DFT results

compound, space group, case, method, result
PdCo2PtGe2, #156, -, r²SCAN, elastic stiffness constant C33 132.6 GPa; elastic stiffness constant C44 48.50 GPa; isotropic Poisson ratio (VRH) 0.382; aggregate compressional wave velocity V_P 4.295 km s⁻¹; isotropic aggregate V_S 1.876 km s⁻¹; elastic Debye temperature θ_D 264.1 K
Y2Sb, P4/nmm, -, r²SCAN, elastic stiffness constant C33 154.5 GPa; elastic stiffness constant C44 36.91 GPa; isotropic Poisson ratio (VRH) 0.244; aggregate compressional wave velocity V_P 4.510 km s⁻¹; isotropic aggregate V_S 2.625 km s⁻¹; elastic Debye temperature θ_D 284.5 K
MgMnRu2, R-3m, -, r²SCAN, elastic stiffness constant C33 322.8 GPa; elastic stiffness constant C44 60.26 GPa; frequency of the highest optical mode at Γ in the computed cell 355.3 cm-1; largest local spin magnetic moment μ_spin 3.168 μ_B; isotropic Poisson ratio (VRH) 0.314; aggregate compressional wave velocity V_P 5.547 km s⁻¹
SnGeS3, P-31m, -, rev-vdW-DF2, elastic stiffness constant C33 36.73 GPa; elastic stiffness constant C44 8.19 GPa; isotropic Poisson ratio (VRH) 0.295
CaSe, P63/mmc, -, optB88-vdW, elastic stiffness constant C33 115.6 GPa; elastic stiffness constant C44 33.06 GPa; isotropic Poisson ratio (VRH) 0.228; aggregate compressional wave velocity V_P 5.033 km s⁻¹; isotropic aggregate V_S 2.986 km s⁻¹; elastic Debye temperature θ_D 329.6 K
La3NiN3, P4/mmm, -, PBEsol, elastic stiffness constant C33 295.5 GPa; elastic stiffness constant C44 35.13 GPa; isotropic Poisson ratio (VRH) 0.307; aggregate compressional wave velocity V_P 5.332 km s⁻¹; isotropic aggregate V_S 2.816 km s⁻¹; elastic Debye temperature θ_D 364.2 K
HfZrPd12In2, #139, -, r²SCAN, elastic stiffness constant C33 232.4 GPa; elastic stiffness constant C44 89.83 GPa; isotropic Poisson ratio (VRH) 0.319; aggregate compressional wave velocity V_P 4.802 km s⁻¹; isotropic aggregate V_S 2.474 km s⁻¹; elastic Debye temperature θ_D 327.7 K
TaZr4W5, #123, at the lattice parameters of TaNb4W5, PBEsol, elastic stiffness constant C33 335.5 GPa; elastic stiffness constant C44 62.38 GPa; isotropic Poisson ratio (VRH) 0.388; aggregate compressional wave velocity V_P 4.749 km s⁻¹; isotropic aggregate V_S 2.030 km s⁻¹; elastic Debye temperature θ_D 268.5 K
Sc4RuRh, #97, at 4 GPa, PBEsol, elastic stiffness constant C33 204.9 GPa; elastic stiffness constant C44 15.57 GPa; isotropic Poisson ratio (VRH) 0.380; aggregate compressional wave velocity V_P 5.255 km s⁻¹; isotropic aggregate V_S 2.313 km s⁻¹; elastic Debye temperature θ_D 293.3 K
SrBi2S4, #166, at the lattice parameters of CaBi2S4, LDA, elastic stiffness constant C33 97.47 GPa; elastic stiffness constant C44 57.65 GPa; isotropic Poisson ratio (VRH) 0.291
Nb4W5, P-3m1, -, r²SCAN, elastic stiffness constant C33 360.9 GPa; elastic stiffness constant C44 107.7 GPa; isotropic Poisson ratio (VRH) 0.335; aggregate compressional wave velocity V_P 5.111 km s⁻¹; isotropic aggregate V_S 2.546 km s⁻¹; elastic Debye temperature θ_D 332.7 K
ReW3Se7Te, #156, -, r2SCAN+D3(BJ), elastic stiffness constant C33 52.69 GPa; elastic stiffness constant C44 16.54 GPa; isotropic Poisson ratio (VRH) 0.213
TiPd2O6, #162, -, PBEsol, elastic stiffness constant C33 237.3 GPa; elastic stiffness constant C44 148.7 GPa; isotropic Poisson ratio (VRH) 0.295; aggregate compressional wave velocity V_P 7.555 km s⁻¹; isotropic aggregate V_S 4.072 km s⁻¹; elastic Debye temperature θ_D 621.8 K
Mg4LaAl3, #123, at the lattice parameters of Mg4LaGa3, HSE06, elastic stiffness constant C33 105.2 GPa; elastic stiffness constant C44 35.30 GPa; isotropic Poisson ratio (VRH) 0.268; aggregate compressional wave velocity V_P 6.050 km s⁻¹; isotropic aggregate V_S 3.404 km s⁻¹; elastic Debye temperature θ_D 397.9 K
Sc2FeAl4Sn2, #139, -, PBEsol, elastic stiffness constant C33 181.7 GPa; elastic stiffness constant C44 21.49 GPa; isotropic Poisson ratio (VRH) 0.301; aggregate compressional wave velocity V_P 5.454 km s⁻¹; isotropic aggregate V_S 2.911 km s⁻¹; elastic Debye temperature θ_D 365.9 K
In2CrO6, I-42m, on the lattice of In2MoO6, r²SCAN, elastic stiffness constant C33 206.0 GPa; elastic stiffness constant C44 23.88 GPa; isotropic Poisson ratio (VRH) 0.348; aggregate compressional wave velocity V_P 5.674 km s⁻¹; isotropic aggregate V_S 2.739 km s⁻¹; elastic Debye temperature θ_D 390.5 K